Calculated properties

| Crystal | Symmetry | Method | Remark | Mixing enthalpy with respect to I222 BaAg2VS4 and I222 BaCu2VS4 [meV per atom] |
|---|---|---|---|---|
| BaCuAgVS4 | C2 | r2SCAN meta-GGA | doubtful: the cell and its end members may not have kept one structure | 0.611 |